Zr3NiCu2Al3 (P-62m) by DFT-r2SCAN => electronic DOS in a window of about ±0.4 eV centered on the Fermi energy 0.522 states/eV per atom
K₂SCl₆ (Fm3̄m), O-on-Cl substitution, 1 in every 24 substituted by DFT-r2SCAN => computed largest spacing between adjacent energy levels near the Fermi level 2.094 eV, computed HOMO-LUMO gap 0.000 eV
Cu₂NiCo (P3m1), neutral missing Cu atom (next to 3 Co and 9 Cu), 36-atom cell, chemical potentials of the pure elements by DFT-r2SCAN => formation energy E_f 1.21 eV
MnTa (Pm3̄m), (110) slab, thickness t = 10.7 Å by optPBE-vdW => electronic DOS in a window of about ±0.2 eV centered on the Fermi energy 0.852 states/eV per atom
Al₂GaInO₆ (C2/c), (001) slab, thickness t = 7.8 Å by HSE12s+SOC => electron affinity 4.70 eV
TiCa₄N₄ (P1̄), Bi-on-Ti substitution, 1 in every 4 substituted by DFT-r2SCAN => substitutional energy 6.70 eV
SrCaNCl (R3m), (11-20) surface, 11.2 Å film by DFT-HSE06 => electron affinity 1.34 eV
CoCl₃ (C2/m), 2D sheet, 3-layer-thick film by HLE17 => electron affinity 7.34 eV
delafossite AlCuO₂ (R3̄m), Rh-on-Al substitution, 1 in every 7 substituted by DFT-r2SCAN => cell parameter a 2.876 angstrom, unit-cell edge length c 16.97 angstrom, mean dopant-site bond length (CN = 6) 2.033 angstrom, ΔV_atom/V_atom 2.410 %
ScZrIn (P63/mmc) by DFT-PBEsol (remark: doubtful: the cells may differ in a second way, such as a distortion that only some of them made, so their differences needn't come from the stated change) => electronic DOS in a window of about ±0.2 eV centered on the Fermi energy 1.391 states/eV per atom
ordered HgS₀.₅Te₀.₅ (I4̄2d), I-on-S substitution, 1 in every 8 substituted by DFT-HSE06 (remark: doubtful: the k-mesh, or the interpolation on it, may be too coarse) => substitutional energy 0.19 eV
TiS₂ (R3m), 2D sheet, 2-layer-thick film by rev-vdW-DF2 (remark: doubtful) => ionization potential (IP) 6.58 eV
NaGeP (P6₃mc), (112̄0) slab, thickness t = 3.6 Å by DFT-r2SCAN => ionization potential (IP) 3.69 eV
CaMgAu2, (10-10) film, about 9 Å thick (on the ordered crystal's own axes) by HSEsol => vacuum work function 3.22 eV
In3Ga2AlN6 (P2), C substituting for N (next to 2 Ga and 2 In), 1 in 12 by M06-2X (remark: doubtful) => computed largest spacing between adjacent energy levels near the Fermi level 1.551 eV, net spin magnetic moment per cell 1 Bohr magnetons, maximum atom-resolved spin moment 0.349 Bohr magnetons
Mn2SSe2 (R-3m), sheet, 1 layer by rVV10 => magnetic moment 1.51 μB per atom
InGa4PSb4 (R3m), (11-20) surface, 6.4 Å film by BLYP => computed lowest direct bandgap 0.511 eV
CuZrLa (Cmcm), (001) slab, thickness t = 7.4 Å by SOGGA => vacuum work function 3.42 eV
Ni₂PdPtFe₂ (P4/mmm), (110) slab, thickness t = 11.1 Å by r2SCAN+rVV10 (remark: doubtful: it includes the strain energy of another functional's geometry) => surface energy per unit area 2.35 J/m^2
Sr2CaPbTe4 (P2/m), neutral Te vacancy (next to 1 Ca, 2 Pb and 3 Sr), 32-atom cell by DFT-HSE06 => computed largest spacing between adjacent energy levels near the Fermi level 1.290 eV, computed HOMO-LUMO gap 1.290 eV
NbRu3Co2Al4 (P4mm), (110) surface, 8.5 Å film by HISS (remark: doubtful: it includes the strain energy of another functional's geometry) => surface energy per unit area 2.48 J/m^2
HgAgLiBr₄ (I4̄) by SCAN+rVV10 => reciprocal of the direction-averaged inverse hole effective mass 0.831 m0, mixing enthalpy with respect to I4̄ Li₂HgBr₄ and I4̄ Ag₂HgBr₄ 2.540 meV atom⁻¹
AlSc₆N₇ (R3̄), O-on-N substitution (next to 6 Sc), 1 in every 14 substituted by DFT-HSE06 (remark: doubtful: it includes the strain energy of another functional's geometry) => substitutional energy -2.67 eV
NiTa (P4/nmm), Mo-on-Ta substitution, 1 in every 16 substituted by DFT-r2SCAN => electronic DOS in a window of about ±0.4 eV centered on the Fermi energy 0.539 states/eV per atom
Hg₂Zn₂SSeTe₂ (Pmm2) by DFT-r2SCAN => computed bandgap energy 0.19 eV
Al₇Ag₃, (110) slab, ~12 Å slab cut parallel to {551} of the cubic parent structure, with Sn occupying the outermost Al sites by DFT-PBEsol => vacuum work function 4.22 eV
Ca2CdAsBi (Cmc21), (110) surface, 8.6 Å film by DFT-r2SCAN => electron affinity 2.52 eV
Zr10FeSb5 (C2) by DFT-HSE06 => electronic DOS in a window of about ±0.4 eV centered on the Fermi energy 0.565 states/eV per atom, spin polarization P close to the Fermi level -6.10 %, maximum atom-resolved spin moment 3.247 Bohr magnetons
Mo₄Nb₅ (I4/mmm), (100) slab, thickness t = 14.4 Å by DFT-r2SCAN => surface energy per unit area 3.44 J/m^2
ordered In₁.₅Al₀.₅O₃ (P6̄m2), (112̄0) slab, thickness t = 6.8 Å by DFT-HSE06 => computed bandgap energy 2.60 eV
HfS₃ (P2₁/m), Bi-on-Hf substitution, 1 in every 8 substituted by DD-r2SCANH (remark: doubtful: the k-points may have missed a band edge, or a crossing of bands) => computed HOMO-LUMO gap 0.436 eV
AuSn2Bi (R-3m) by DFT-r2SCAN => electronic DOS in a window of about ±0.2 eV centered on the Fermi energy 0.491 states/eV per atom, Fermi velocity averaged over the Fermi surface 9.367 10⁵ m/s